First-principles data

SCAN predicts that Ti4C2GeZn (P-6m2) (on the lattice of Ti4C2GeSn) has a DOS near EF (about ±0.2 eV) of 0.454 states/eV per atom. SG4 gives SrCaLa2Pt (P4/mmm) a DOS near EF (about ±0.2 eV) of 1.084 states/eV per atom. rVV10 gives MnSeF (P3m1) (+1.5% shear strain between [11-20] and [1-100]) a DOS near EF (about ±0.2 eV) of 0.376 states/eV per atom, a mean Fermi speed of 2.814 10⁵ m/s, a DOS spin polarization near EF of 99.72 %, a largest atomic spin magnetic moment of 3.771 μB, a ΔE vs. the undeformed cell of 0.155 meV atom⁻¹ and a τ of 0.203 GPa. LDA gives NiAgAl2 (Fm-3m) a DOS near EF (about ±0.2 eV) of 0.229 states/eV per atom and a mean Fermi speed of 10.73 10⁵ m/s. LDA gives NbIn3 (I4/mmm) a DOS near EF (about ±0.2 eV) of 0.243 states/eV per atom and a mean Fermi speed of 2.787 10⁵ m/s. v2-sregTM gives Fe5Co (Cmmm) (on the lattice of Fe5Ir) a DOS near EF (about ±0.2 eV) of 0.563 states/eV per atom, a DOS spin polarization near EF of -38.92 % and a largest atomic spin magnetic moment of 2.670 μB. AM05 predicts that Au3AgCu2 (P4/mmm) has a DOS near EF (about ±0.2 eV) of 0.286 states/eV per atom. SCAN predicts that NiAlP (F-43m) has a DOS near EF (about ±0.2 eV) of 0.149 states/eV per atom. LDA+SOC predicts that RuCu2Al (F-43m) has a DOS near EF (about ±0.2 eV) of 0.379 states/eV per atom. r2SCAN gives HfNi6Al (P4/mmm) a DOS near EF (about ±0.2 eV) of 0.716 states/eV per atom. rVV10 predicts that MoZr2Se3Te3 (Cm) (remark: not the ground state) has a DOS near EF (about ±0.2 eV) of 0.489 states/eV per atom, a DOS spin polarization near EF of 38.69 %, a Voigt–Reuss–Hill shear modulus of 17.02 GPa, a Young's modulus E in the Hill approximation of 42.32 GPa, a largest atomic spin magnetic moment of 1.593 μB and a Poisson's ratio (Hill) of 0.243. HSE06 predicts that VW7 (P4/mmm) has a DOS near EF (about ±0.2 eV) of 0.304 states/eV per atom. PBEsol gives Al4N3As (P3m1) (at 3 GPa) a DOS near EF (about ±0.2 eV) of 0.168 states/eV per atom. PBEsol predicts that Sc4HfAg (P4/mmm) has a DOS near EF (about ±0.2 eV) of 1.545 states/eV per atom, a Voigt–Reuss–Hill shear modulus of 33.28 GPa, a Young's modulus E in the Hill approximation of 86.11 GPa, an elastic stiffness c11 of 113.6 GPa, an elastic stiffness c12 of 32.47 GPa and an elastic stiffness c13 of 58.49 GPa. PBEsol+SOC predicts that WPt2 (Immm) (+3% biaxial strain in the (001) plane) has a DOS near EF (about ±0.2 eV) of 0.582 states/eV per atom and a mean Fermi speed of 5.029 10⁵ m/s. optB88-vdW predicts that Mg3Ti2Ru (P4/mmm) (on the lattice of Mg3Sc2Ru) has a DOS near EF (about ±0.2 eV) of 1.112 states/eV per atom. MS-B86bl gives Ti3Ir2NiZnAl2 (Amm2) a DOS near EF (about ±0.2 eV) of 0.577 states/eV per atom. MS-PBEl gives Ta3NbRe2 (P4/mmm) a DOS near EF (about ±0.2 eV) of 0.403 states/eV per atom. rSCAN gives PdAl2 (Fm-3m) a DOS near EF (about ±0.2 eV) of 0.371 states/eV per atom and a mean Fermi speed of 10.98 10⁵ m/s. LDA (VWN) predicts that Cr3PtN (Pm-3m) (remark: not the ground state; doubtful) has a DOS near EF (about ±0.2 eV) of 1.479 states/eV per atom. PBEsol predicts that Ba3La (Cmmm) has a DOS near EF (about ±0.2 eV) of 1.465 states/eV per atom, a Voigt–Reuss–Hill shear modulus of 7.63 GPa, a Young's modulus E in the Hill approximation of 19.05 GPa, a Poisson's ratio (Hill) of 0.248, a speed of sound (longitudinal, polycrystalline) of 2.221 km/s and an isotropic aggregate VS of 1.286 km/s. PBEsol predicts that Sc2RhZn3 (R-3m) has a DOS near EF (about ±0.2 eV) of 0.816 states/eV per atom, a Voigt–Reuss–Hill shear modulus of 52.37 GPa, a Young's modulus E in the Hill approximation of 136.9 GPa, an elastic stiffness c11 of 174.5 GPa, an elastic stiffness c12 of 89.97 GPa and an elastic stiffness c13 of 83.96 GPa. r2SCAN predicts that Ag (Fm-3m) (+0.8% uniaxial strain along [111]) has a DOS near EF (about ±0.2 eV) of 0.258 states/eV per atom, a mean Fermi speed of 14.72 10⁵ m/s, a Drude plasma energy ħω_p averaged over directions of 9.314 eV, an unscreened plasma energy in the basal plane of 9.325 eV, a bare c-axis plasma frequency ωp,c of 9.292 eV and a ρ0λ averaged over transport directions of 8.536 10⁻¹⁶ Ω m². Experiment gives unstrained Ag (Fm-3m) a plasma energy of 9 eV and a plasma energy of 9.2 eV (Drude fit with constant interband permittivity). HSE06 gives LaY3Sb2Se2 (Pm) (-1.5% biaxial strain in the (100) plane) a DOS near EF (about ±0.2 eV) of 0.323 states/eV per atom, a ΔE vs. the undeformed cell of 4.121 meV atom⁻¹ and a half-trace of the in-plane stress tensor (compression negative) of -1.599 GPa. r2SCAN+D3(BJ) gives In3Al2N3As2 (R3m) (remark: doubtful) a DOS near EF (about ±0.2 eV) of 0.080 states/eV per atom. LAK gives AuAlS2 (I4/mcm) a DOS near EF (about ±0.2 eV) of 0.124 states/eV per atom. PBEsol gives CoNiZnGa (I-4m2) a DOS near EF (about ±0.2 eV) of 0.651 states/eV per atom and a mean Fermi speed of 3.430 10⁵ m/s. PBEsol predicts that Ti4MoAl (P4/mmm) has a DOS near EF (about ±0.2 eV) of 1.248 states/eV per atom, a Drude plasma energy ħω_p averaged over directions of 4.453 eV, an unscreened plasma energy in the basal plane of 5.334 eV, a bare c-axis plasma frequency ωp,c of 1.607 eV, a ρ0λ averaged over transport directions of 8.026 10⁻¹⁶ Ω m² and an in-plane ρλ product of 5.660 10⁻¹⁶ Ω m². r2SCAN gives VRuF6 (R-3) a DOS near EF (about ±0.2 eV) of 0.259 states/eV per atom, a DOS spin polarization near EF of 100 % and a largest atomic spin magnetic moment of 1.611 μB. LDA gives GaAl4Sb2N3 (C2) a DOS near EF (about ±0.2 eV) of 0.237 states/eV per atom. MGGAC predicts that AlZrIn6 (P4/mmm) has a DOS near EF (about ±0.2 eV) of 0.381 states/eV per atom. SG4 predicts that TaSi2 (Cmcm) (on the lattice of HfSi2) has a DOS near EF (about ±0.2 eV) of 0.460 states/eV per atom.